Computed values

Q: What does r2SCAN+U give for FeBiCaO4 (space group Pna21)?
A: The ρ_calc is 5.70 g/cc and the decomposition energy ΔE_d (compound minus competing phases) is 34 meV atom⁻¹.

Q: What does r2SCAN+rVV10 give for Hg2OS (space group P-1)?
A: The ρ_calc is 8.32 g/cc, the decomposition energy ΔE_d (compound minus competing phases) is 38 meV atom⁻¹ and the cohesive energy of the solid is 2.38 eV per atom.

Task: estimate the r2SCAN+U result for MoMgNa2O4 (space group Pmn21).
Answer: ρ_calc 3.72 g/cc and decomposition energy ΔE_d (compound minus competing phases) 104 meV atom⁻¹

Task: estimate the r2SCAN+U result for V2MnK2O7 (space group P-421m).
Answer: ρ_calc 2.82 g/cc and decomposition energy ΔE_d (compound minus competing phases) -13 meV atom⁻¹

Task: estimate the r2SCAN+rVV10 result for W3S7 (space group Pmmn).
Answer: ρ_calc 6.01 g/cc, decomposition energy ΔE_d (compound minus competing phases) 218 meV atom⁻¹, cohesive energy of the solid 5.28 eV per atom and D(E_F) 0.24 per eV per atom

Task: estimate the r²SCAN result for PbHgCs2 (space group Cmcm).
Answer: ρ_calc 5.83 g/cc, decomposition energy ΔE_d (compound minus competing phases) -3 meV atom⁻¹ and cohesive energy of the solid 1.49 eV per atom

Task: estimate the r2SCANh result for Ga2Be4Ge3SiN10 (space group P2).
Answer: ρ_calc 4.96 g/cc

Task: estimate the r2SCAN+rVV10 result for CuAuO(SeO3) (space group P21/c).
Answer: ρ_calc 7.05 g/cc, decomposition energy ΔE_d (compound minus competing phases) 44 meV atom⁻¹ and cohesive energy of the solid 3.74 eV per atom

Task: estimate the r²SCAN result for RhCo2Li (space group Pm).
Answer: ρ_calc 7.95 g/cc, decomposition energy ΔE_d (compound minus competing phases) 37 meV atom⁻¹, cohesive energy of the solid 4.17 eV per atom and D(E_F) 0.65 per eV per atom

Task: estimate the r2SCAN+rVV10 result for TiAg4Te4 (space group Ama2).
Answer: ρ_calc 7.32 g/cc, cohesive energy of the solid 3.32 eV per atom and D(E_F) 0.141 per eV per atom

Q: What does r2SCAN+U+rVV10 give for Al2Ni4O7 (space group P-3m1)?
A: The ρ_calc is 5.29 g/cc and the decomposition energy ΔE_d (compound minus competing phases) is 99 meV atom⁻¹.

Task: estimate the r²SCAN result for OsSb2O6 (space group C2/c).
Answer: ρ_calc 7.74 g/cc, decomposition energy ΔE_d (compound minus competing phases) 31 meV atom⁻¹ and cohesive energy of the solid 4.68 eV per atom